DFT results

When an F atom (in F5Mo; bonded to Mo, and to Co of the surface; F-Mo 2.04 Å, F-surface Co 2.02 Å; one of 2 alike) of reacted MoF6 (split into F5Mo (on Co) and F (on Co)) on clean (0001) surface of cobalt (surface coverage 1.19 nm⁻²) is calculated with r2SCAN ΔSCF on r2SCAN+rVV10 geometries (remark: its lab check passed, but had no case like this; other products may be lower), the binding energy of the F 1s photoemission line (zero at the Fermi level, calibrated using one measured line) is 683.45 eV.

We ran r2SCAN ΔSCF on r2SCAN+rVV10 geometries on an F atom (bonded to Si of the surface; one of 3 alike) of reacted ClF3 (split into Cl (on Si) and 3 × F (on Si)) on Si(100)(2×1) with 0.5 ML NH2 and 0.5 ML H paired on each dimer, with NH2 confined to one side of the row (surface coverage 0.85 nm⁻²) (remark: other products may be lower) and found that its EB(F 1s) (adsorbate-free surface E_vac = 0, calibrated to one experimental line) is 689.35 eV.

We ran PBEsol ΔSCF on r2SCAN+rVV10 geometries on an F atom (bonded to 2 W of the surface) of reacted ClF3 (split into Cl (on W) and 3 × F (on W)) on clean (110) surface of tungsten (surface coverage 0.88 nm⁻²) (remark: its lab check passed, but had no case like this; other products may be lower) and found that its binding energy of the F 1s photoemission line (zero at the Fermi level, calibrated using one measured line) is 684.59 eV.

When an F atom (bonded to Mo, and to Zn of the surface) of intact adsorbed MoF6 on clean amorphous InGaZnO4 surface (surface coverage 0.86 nm⁻²) is calculated with HSE06 ΔSCF on r2SCAN+rVV10 geometries (remark: its lab check passed, but had no case like this; one small patch, and a learned potential made the glass; partly dissociated, with a bond stretched by over 18%; a bond of the surface opens), the EB(F 1s) (adsorbate-free surface E_vac = 0, calibrated to one experimental line) is 690.96 eV.